## AlSb in F-43m, Mg on Al's site, charge -1, no free-carrier scattering, 1e20 defects/cm³
HSE06 (partly with r2SCAN force constants) + T-matrix and Boltzmann transport results
remark: the same calculation in r2SCAN missed its lab check on dopants that give free carriers; the defect's scattering is probably a little low
average rate of phonon scattering by defects at 0.5 THz from bond-stiffness changes alone: 0.029 ns⁻¹
average rate of phonon scattering by defects at 1 THz from bond-stiffness changes alone: 0.65 ns⁻¹
average rate of phonon scattering by defects at 1.5 THz from bond-stiffness changes alone: 16 ns⁻¹
average rate of phonon scattering by defects at 2 THz from bond-stiffness changes alone: 60 ns⁻¹
average rate of phonon scattering by defects at 3 THz from bond-stiffness changes alone: 30 ns⁻¹

## CH₃NH₂ adsorbed on the Al/Co-terminated CoAl(110) surface
optB88-vdW//rev-vdW-DF2 results
remark: the same calculation in rev-vdW-DF2 missed its lab check on binding energies
adsorption free energy in the harmonic approximation at 200 °C and 10 Pa: 0.18 eV
adsorption free energy in the harmonic approximation at 300 °C and 10 Pa: 0.43 eV
adsorption free energy in the harmonic approximation at 400 °C and 10 Pa: 0.68 eV

## amorphous In-Ga-Zn oxide (In:Ga:Zn = 1:3:6), O atom (bonded to 1 In, 1 Ga and 2 Zn; 1.85 Å from the defect) at interstitial H (charge -1; as a hydroxyl; nearest metals Zn at 2.4 Å, Zn at 2.4 Å, Zn at 2.6 Å, Zn at 2.7 Å and In at 2.7 Å)
r2SCAN results
remark: not checked against measurements; a learned potential made the glass; it may ionize in a larger cell; metals trap two of the electrons, and in HSE06 such forms are almost never as stable as charge +1; without the cell's charged background, about 0.2 eV higher per unit of positive charge; with the core hole its sign may differ
O 1s XPS binding energy shift (initial-state approximation) referenced to the mean of all O sites in the defect-free film: 0.00 eV
initial-state chemical shift of the O 1s XPS binding energy from the same atom's defect-free value: -0.01 eV

## reactant complex of the gas-phase ligand exchange MoO2Br2 + SiH3N(CH3)2 → MoO2(N(CH3)2)Br + SiH3Br, 2S+1 = 1
ωB97X-D3(BJ) results
Mo–Br distance (bond broken in the reaction): 2.49 Å
Mayer bond order for the molybdenum–bromine bond that undergoes cleavage in the reaction: 0.89
Si–N distance (bond broken in the reaction): 1.81 Å
Mayer bond order for the silicon–nitrogen bond that undergoes cleavage in the reaction: 0.80
Mo–N distance (bond formed in the reaction): 2.31 Å
Mayer bond order of the Mo–N bond formed in the reaction: 0.43